Calculated properties

[r²SCAN+rVV10] clean Cu(111), HfCl4 adsorbed on a full inhibitor layer of CF3C2H4SH (bound by CF3C2H4SH → C3H4SF3* + ½ H2; 6.1 per nm²), A = 1.48 nm² per cell (remark: not checked against measurements): molecular adsorption energy (negative if bound) = -0.34 eV
[optB88-vdW//r²SCAN+rVV10] (0001) facet of hexagonal La2O3 bearing 10.0 hydroxyl (OH) groups per square nanometer, (cyclopentadienyl)tris(dimethylamido)hafnium adsorbed, A = 1.20 nm² per cell (remark: not checked against measurements; includes a rearrangement of the surface; the slab has a lower form; the surface has many forms, and lower ones may exist): molecular adsorption energy (negative if bound) = -1.37 eV
[rev-vdW-DF2//r²SCAN+rVV10] Cu2O(100) with 5.6 bridging OH per nm² (a model of copper's native oxide), carrying the product of O-H* + MoF6 → O-MoF5* + HF, H2 adsorbed, 1.43 nm² cell (remark: not checked against measurements; the precursor's own reaction is doubtful): molecular adsorption energy (negative if bound) = -0.05 eV
[rev-vdW-DF2//r²SCAN+rVV10] clean W(110), HfCl4 adsorbed on a full inhibitor layer of butylsilane (bound by SiH3(nBu) → SiC4H11* + ½ H2; 4.7 per nm²), less one molecule per cell,, A = 1.48 nm² per cell (remark: not checked against measurements; the reference layer relaxed to a lower form): molecular adsorption energy (negative if bound) = -0.57 eV
[RPBE//r²SCAN+rVV10] TiN(111), with a full layer of O in the places of the next N, and H on one O in three, carrying the product of O-H* + CoCp2 → O-Co(C5H5)* + CpH, H2 adsorbed, 0.93 nm² cell (remark: not checked against measurements; the precursor's own reaction is doubtful): molecular adsorption energy (negative if bound) = -0.01 eV
[r²SCAN+rVV10] bare NiAl(110), butanethiol adsorbed, 0.92 nm² cell (remark: not checked against measurements): molecular adsorption energy (negative if bound) = -0.97 eV
[r²SCAN+rVV10] clean Ru(0001), tricarbonyl(trimethylenemethane)ruthenium adsorbed on a full inhibitor layer of butanoic acid (bound by nPrCOOH → C4H7O2* + ½ H2; 6.3 per nm²), A = 1.57 nm² per cell (remark: not checked against measurements): molecular adsorption energy (negative if bound) = -0.35 eV
[r²SCAN+rVV10] amorphous MoO3 with 4.1 OH per nm² (a model of molybdenum's native oxide), tetrakis(dimethylamido)hafnium adsorbed on a full inhibitor layer of 3-hexyne (bound by hexyne + H* → C6H11*; 2.7 per nm²), 1.46 nm² cell (remark: not checked against measurements; one patch of a glass that a learned potential made): molecular adsorption energy (negative if bound) = -0.66 eV
[HSE06-D3(BJ)//r²SCAN+rVV10] amorphous SiO2 with 4.1 OH/nm², HfCl4 adsorbed on a full inhibitor layer of (dimethylamino)dimethyl(octyl)silane (bound by SiMe2(nOct)(NMe2) + H* → SiC10H23* + C2H7N; 2.8 per nm²), less one molecule per cell,, A = 1.45 nm² per cell (remark: not checked against measurements; one patch of a glass that a learned potential made; the reference layer relaxed to a lower form; the slab has a lower form): molecular adsorption energy (negative if bound) = -1.08 eV
[HSE06-D3(BJ)//r²SCAN+rVV10] 2×1 reconstruction of Si(100) with one NH2 and one H coadsorbed on each dimer and NH2 at the same end of every dimer in a row, RuO4 adsorbed, A = 1.18 nm² per cell (remark: not checked against measurements; a lower, reacted state exists; an electron probably moves on adsorption; its electronic state is in doubt): molecular adsorption energy (negative if bound) = -0.63 eV
[rev-vdW-DF2//r²SCAN+rVV10] clean Mo(110), MoO2Cl2 adsorbed on a full inhibitor layer of butyltrihydroxysilane (bound by Si(nBu)(OH)3 → SiC4H11O3* + ½ H2; 5.2 per nm²), A = 1.54 nm² per cell (remark: not checked against measurements; includes a rearrangement of the surface; the adsorbed precursor is ionized, so this holds only at about one per cell; the reference layer relaxed to a lower form): molecular adsorption energy (negative if bound) = -0.82 eV
[optB88-vdW//r²SCAN+rVV10] amorphous HfO2 with 6.7 OH per nm², dimethylbis(methylcyclopentadienyl)hafnium adsorbed on a full inhibitor layer of acetylacetone (enol) (bound by Hacac + OH* → C5H7O2* + H2O; 3.3 per nm²), less one molecule per cell,, 1.19 nm² cell (remark: not checked against measurements; one patch of a glass that a learned potential made): molecular adsorption energy (negative if bound) = -0.95 eV